First-principles data

## Si (Fd-3m), interstitial Cu at the perfect 60° dislocation, Burgers vector 1/2⟨110⟩, line along ⟨110⟩, glide plane (111), core structure: glide set, with a 5/7 ring and its core atoms paired along the line, one defect per 15.4 Å of line
r2SCAN results
remark: this method missed its lab check
segregation energy to the dislocation with E_F at VBM + 0.21 eV, sign chosen so that positive means attraction: 0.50 eV
segregation energy to the dislocation with E_F at VBM + 0.34 eV, sign chosen so that positive means attraction: 0.50 eV